First-principles data

Formula	Case	Method	Vibrational zero-point energy [eV]
gaseous CoClBr2⁺	quartet, rearranged, cation of: dibromochlorocobalt	ωB97X-D3(BJ)	0.073
gaseous ZnCl(NC4H8)⁺	doublet, cation of: chloro(pyrrolidino)zinc	ωB97X-D3(BJ)	3.258